First-principles data

RbAuC<sub>2</sub> (P4/mmm, #123) by r2SCAN → Pugh's ratio B/G 2.12, compressional wave velocity 3.49 km s⁻¹, transverse elastic wave velocity v<sub>t</sub> 1.88 km s⁻¹, average sound velocity 2.09 km s⁻¹, θ<sub>D</sub> 210 K, amorphous limit of the lattice thermal conductivity 0.46 W/m-K